Calculated properties

| crystal | space group | functional | bulk modulus [GPa] |
|---|---|---|---|
| Li2MoO4 | Pmn21 | r2SCAN+rVV10 | 33 |
| orthorhombic LuRhC2 | No. 38 | r2SCAN | 170 |
| δ-Ni5Ga3 | - | r2SCAN | 188 |
| hexagonal Ti6Sn2B | No. 189 | r2SCAN | 127 |
| Li2CuTaSe4 | P-42m | r2SCAN | 15 |
| cubic TaRu3C | No. 221 | PBEsol | 320 |
| orthorhombic Dy2OS2 | No. 62 | r2SCAN | 87 |
| trigonal Ga2UO6 | No. 162 | r2SCAN | 214 |